First-principles data

Q: What does PBEsol give for Zr2Ir3Cd2 in R-3m (-1.2% uniaxial strain along [1-100])?
A: The lowest ω_opt(Γ) (< 0 if imaginary) is 70.69 cm-1.

Task: estimate the PBEsol result for monoclinic BaTiO3 (barium titanium oxide) in No. 11.
Answer: lowest ω_opt(Γ) (< 0 if imaginary) 49.59 cm-1

Task: estimate the PET-OMat-S (machine-learned potential) result for cubic AgAuCaMg in No. 216.
Answer: lowest ω_opt(Γ) (< 0 if imaginary) 49.36 cm-1

Task: estimate the PBEsol result for hexagonal CsMgI3 (cesium magnesium iodide) in No. 194.
Answer: lowest ω_opt(Γ) (< 0 if imaginary) 16.60 cm-1

Q: What does rVV10 give for monoclinic ordered BiSbS0.5Se0.5Te2 in No. 8 (uniaxial strain ε = +1% along [001])?
A: The lowest ω_opt(Γ) (< 0 if imaginary) is 33.83 cm-1.

Q: What does PBEsol give for triclinic HfSnSiGeO7 in No. 1?
A: The lowest ω_opt(Γ) (< 0 if imaginary) is 63.88 cm-1.

Q: What does PBEsol give for SmCu2Ge2 in I4/mmm (remark: not the ground state)?
A: The lowest ω_opt(Γ) (< 0 if imaginary) is 55.82 cm-1.

Q: What does r2SCAN give for Pt3Cu2Ge in Cmmm?
A: The lowest ω_opt(Γ) (< 0 if imaginary) is 31.63 cm-1.

Task: estimate the PET-OMAD-S (machine-learned potential) result for Ta3VC2 in Pm.
Answer: lowest ω_opt(Γ) (< 0 if imaginary) 129.9 cm-1

Q: What does r2SCAN give for orthorhombic Sc4Sb2AsTe in No. 65 (using the Sc4Bi2AsTe cell parameters)?
A: The lowest ω_opt(Γ) (< 0 if imaginary) is 76.53 cm-1.

Q: What does PET-MAD-S 1.6+D3(BJ) (machine-learned potential) give for trigonal ordered In0.5Ga0.5S0.75Se0.25 in No. 156?
A: The lowest ω_opt(Γ) (< 0 if imaginary) is 21.84 cm-1.

Q: What does PBEsol give for tetragonal NiPtCo2Cu2 in No. 123 ((001) biaxial strain, ε = -1%)?
A: The lowest ω_opt(Γ) (< 0 if imaginary) is 87.43 cm-1.